* BF$_3$ adsorbed on silicon (100)-(2×1) terminated with one Cl per dimer atom, not dissociated, surface concentration 0.85E14 cm-2: ωB97M-V//r2SCAN+rVV10 (remark: not checked against measurements) binding energy to the surface (negative if bound) -0.17 eV
* bis(bis(trimethylsilyl)amido)tin adsorbed on bare Cu(111), not dissociated, surface concentration 0.67E14 cm-2: rev-vdW-DF2 (remark: the same calculation in r2SCAN+rVV10 missed its lab check) binding energy to the surface (negative if bound) -1.82 eV
* SiMe2(NMe2)2 adsorbed on fluorinated monoclinic HfO2(-111), with 18.3 F per nm², not dissociated, surface concentration 0.76E14 cm-2: RPBE-D3//r2SCAN+rVV10 (remark: not checked against measurements; the surface is metastable, as it has a lower form; a bond of the surface opens) binding energy to the surface (negative if bound) -2.27 eV
* Mo(CO)6 on hydroxylated bixbyite Y2O3(111) with 3.1 bridging OH per nm², undissociated, 0.52 molecules/nm²: rev-vdW-DF2//r2SCAN+rVV10 (remark: not checked against measurements; a bond of the surface opens) binding energy to the surface (negative if bound) -1.20 eV
* NEt3 adsorbed on Ru(0001), with a quarter layer of O in hcp hollows (2×2), coverage 0.99 per nm², intact: rev-vdW-DF2 (remark: not checked against measurements) binding energy to the surface (negative if bound) -1.05 eV
* MoCl5 adsorbed on dried amorphous SiO2, with strained, exposed Si and 1.4 free OH per nm², coverage 0.69 per nm², intact: rev-vdW-DF2//r2SCAN+rVV10 (remark: the same calculation in r2SCAN+rVV10 missed its lab check; one small patch, and a learned potential made the glass; the surface is metastable, as it has a lower form; at best metastable, as a reacted form is lower in r2SCAN+rVV10) binding energy to the surface (negative if bound) -0.77 eV
* atomic N adsorbed on bare In0.5Ga0.5As(110), coverage 0.69 per nm²: ωB97M-V//r2SCAN+rVV10 (remark: the same calculation in r2SCAN+rVV10 missed its lab check; the alloy is an ordered stand-in; a bond of the surface opens) binding energy to the surface (negative if bound) -3.02 eV, adsorption energy using one-half the total energy of free N$_2$ as the zero 1.98 eV
* iPrOH adsorbed on β-Si3N4(0001) with 6.0 NH2 and 6.0 NH per nm², not dissociated, surface concentration 0.67E14 cm-2: ωB97M-V//r2SCAN+rVV10 (remark: not checked against measurements) binding energy to the surface (negative if bound) -0.57 eV
* HNMe2 adsorbed on bare NiAl(110), not dissociated, surface concentration 1.08E14 cm-2: vdW-DF2 (remark: the same calculation in r2SCAN+rVV10 missed its lab check) binding energy to the surface (negative if bound) -0.83 eV
* AlMe3 adsorbed on a free monolayer of MoS2, not dissociated, surface concentration 0.72E14 cm-2: HSE06-D3//r2SCAN+rVV10 (remark: not checked against measurements; counts from the monomer, though the vapour can be largely dimers) binding energy to the surface (negative if bound) -0.78 eV
* MgCp2 adsorbed on bare bixbyite In2O3(111), not dissociated, surface concentration 0.56E14 cm-2: RPBE-D3//r2SCAN+rVV10 (remark: not checked against measurements; partly dissociated, with a bond stretched by over 18%) binding energy to the surface (negative if bound) -1.74 eV
* CH$_3$OH adsorbate on an ε-TaN(10$\bar{1}$1) slab with N termination: rev-vdW-DF2 (remark: this method missed its lab check) ΔE$_{ads}$ (negative for stable adsorption) -1.49 eV, ΔE$_f$ (vs. CH$_4$(g), H$_2$O(g), H$_2$(g)) -0.31 eV
* SiMe3(OH) adsorbed on fluorinated α-Al2O3(0001), with 15.3 bridging F per nm², not dissociated, surface concentration 0.73E14 cm-2: RPBE-D3//r2SCAN+rVV10 (remark: not checked against measurements) binding energy to the surface (negative if bound) -0.35 eV
* MoOCl$_3$ adsorbed on Mo(110) with an B precoverage of 23.2 nm⁻², surface cell area 1.12 nm²: RPBE//rev-vdW-DF2 (remark: the same calculation in rev-vdW-DF2 missed its lab check on clean surfaces) ΔE$_{ads}$ (negative for stable adsorption) -1.59 eV
* RhH(PF$_3$)$_4$ on Si-terminated MnP-type RhSi(011), axes b < a < c: rev-vdW-DF2 (remark: this method missed its lab check) ΔE$_{ads}$ (negative for stable adsorption) -0.63 eV, formation energy taking Rh(s), HF(g), PH$_3$(g) and H$_2$(g) as the reference states -8.13 eV
* SiBr$_3$Cl(ads) on Si-terminated TiSi$_2$(111), C54 phase: r2SCAN+rVV10//rev-vdW-DF2 (remark: the same calculation in rev-vdW-DF2 missed its lab check) ΔE$_{ads}$ (negative for stable adsorption) -0.48 eV, formation energy w.r.t. HCl(g) + SiH$_4$(g) + HBr(g) + H$_2$(g) -3.65 eV
* CH3CH2OH on clean Pd(111), not dissociated, surface concentration 0.95E14 cm-2: rev-vdW-DF2 (remark: the same calculation in r2SCAN+rVV10 missed its lab check) binding energy to the surface (negative if bound) -0.65 eV
* benzene adsorbed on bare TiN(100), coverage 0.86 per nm², intact: rev-vdW-DF2 (remark: the same calculation in r2SCAN+rVV10 missed its lab check) binding energy to the surface (negative if bound) -0.64 eV
* SiCl4 adsorbed on fluorinated rutile TiO2(110), with 5.2 terminal F and 5.2 bridging F per nm², coverage 0.87 per nm², intact: RPA@PBEsol//r2SCAN+rVV10 (remark: not checked against measurements; depends on the slab's thickness; the surface is metastable, as it has a lower form) binding energy to the surface (negative if bound) -0.30 eV
* SiH4 adsorbed on Ir(111) precovered with 1.9 acac per nm², 1.61 nm² cell, acac: acetylacetonate: RPBE//rev-vdW-DF2 (remark: the same calculation in rev-vdW-DF2 missed its lab check on clean surfaces; an adsorbed state may be short-lived; it may split as it lands) ΔE$_{ads}$ (negative for stable adsorption) 0.16 eV
* MoO$_2$Cl$_2$ precursor or reactant on a fluorinated hexagonal wurtzite ZnO(10$\bar{1}$0) surface with 11.9 fluorine atoms per nm², not dissociated, surface concentration 0.75E14 cm-2: HSE06-D3//r2SCAN+rVV10 (remark: not checked against measurements; partly dissociated, with a bond stretched by over 18%; the surface is metastable, as it has a lower form; at best metastable, as a reacted form is lower in r2SCAN+rVV10; a bond of the surface opens) binding energy to the surface (negative if bound) -1.13 eV
* atomic Cl adsorbed on bare WC(0001), ending in W, surface concentration 1.14E14 cm-2: rev-vdW-DF2 (remark: the same calculation in r2SCAN+rVV10 missed its lab check) binding energy to the surface (negative if bound) -4.62 eV, adsorption energy using one-half the total energy of free Cl$_2$ as the zero -3.21 eV
* 1,3-dimethylimidazol-2-ylidene adsorbed on Si0.5Ge0.5(100)-(2×1), with one H on each dimer atom, coverage 0.82 per nm², intact: rev-vdW-DF2//r2SCAN+rVV10 (remark: not checked against measurements; one random arrangement of the alloy; at best metastable, as a reacted form is lower in r2SCAN+rVV10; a bond of the surface opens) binding energy to the surface (negative if bound) -0.78 eV
* adsorbed WBr5 on Si-terminated tetragonal WSi2(112): optB88-vdW//rev-vdW-DF2 (remark: the same calculation in rev-vdW-DF2 missed its lab check) ΔE$_{ads}$ (negative for stable adsorption) -3.39 eV, formation energy with W(s), HBr(g) and H$_2$(g) as reference states -4.69 eV